{"formula": "native tungsten oxide, modeled as amorphous WO3 with 4.1 OH groups per nm², relative to amorphous HfO2 with 6.7 OH groups per nm²", "case": "initial uptake of tetrakis(dimethylamido)hafnium with no inhibitor, precursor at 10 Pa", "xc": "transition-state theory on rev-vdW-DF2//r²SCAN+rVV10 (no better than guessing on published processes)", "remark": "this method missed its lab check on sticking probabilities; first steps on ideal surfaces, not a film's selectivity; one patch of a glass that a learned potential made; this approach missed its lab check on selectivity; uptake on oxidised W may be too high", "base-10 logarithm of the oxidized-W-to-HfO2 uptake rate ratio at 150 °C": 0.0, "base-10 logarithm of the oxidized-W-to-HfO2 uptake rate ratio at 250 °C": 0.0, "base-10 logarithm of the oxidized-W-to-HfO2 uptake rate ratio at 350 °C": -0.2}